When orthorhombic TiP$_{2}$S$_{6}$ (No. 43) (temperature: 300) is calculated with Boltzmann equation in PET-MAD, on a structure that the potential relaxed and DFT didn't, the ratio of coherences' conductivity κ$_{C}$ to total lattice thermal conductivity at room temperature (Boltzmann equation, machine-learned force field) is 8 %, the Γ$_{4ph}$/Γ$_{total}$ of heat-carrying modes (300 K, BTE, ML potential) is 15 % and the Λ at κ$_{cum}$/κ$_{L}$ = 0.5 (MLP-based phonon BTE, 300 K) is 28.5 nm.
When ScNi4H4 (I4/m) is calculated with PET-OMAD, the MLIP-predicted thermal pressure coefficient αK_T at room temperature is 9.75 MPa/K.